Computed values

crystal	space group	theory	result
triclinic C12H12Cl4CuN2	No. 2	hybrid DFT (HSE06)	largest sphere-integrated Cu moment magnitude 0.63 Bohr magnetons
orthorhombic B2P2N2Br4Cl6	No. 64	hybrid DFT (HSE06)	calculated Eg (direct) 4.52 eV; calculated band gap including spin-orbit coupling 4.39 eV